zinc-blende GaAs [F-43m], Cr on Ga's site; r2SCAN meta-GGA; Bader charge of the Cr atom (defect charge +1) 1.03 e; Bader charge of the Cr atom (defect charge 0) 1.00 e; Bader charge of the Cr atom (defect charge -1) 0.91 e
β-MoSi₂ [P6₂22, hexagonal], interstitial chromium atom; r2SCAN meta-GGA (remark: this charge state isn't settled; may be far off, from a poor partition); Bader charge of the Cr atom (defect charge 0) -0.64 e; Bader charge of the Cr atom (defect charge -1) -0.76 e; Bader charge of the Cr atom (defect charge -2) -0.65 e